Within transition-state theory on optB88-vdW//r2SCAN+rVV10, bis(cyclopentadienyl)ruthenium adsorbed on amorphous HfO2 bearing 6.7 fluorine atoms per square nanometer (1.19 nm² periodic slab, gas held at 10 Pa) (remark: not checked against measurements; one patch of a glass that a learned potential made; the slab has a lower form) is found to have a log₁₀ of the equilibrium fractional surface coverage of the undissociated molecule at 250 °C, reactions excluded of -2.8.

Within transition-state theory on optB88-vdW//r2SCAN+rVV10, MoO2Cl2 adsorbed on a full inhibitor layer of aniline (bound by aniline → C6H6N* + ½ H2; 3.3 per nm²) on bare Ru(10-10) (0.92 nm² cell, gas at 10 Pa) (remark: not checked against measurements; its electronic state is in doubt; r2SCAN+rVV10's magnetism here may be an artefact; the inhibitors move aside, over an unknown barrier; with estimated vibrations) is found to have a log₁₀ of the equilibrium fractional surface coverage of the undissociated molecule at 400 °C, reactions excluded of -3.8.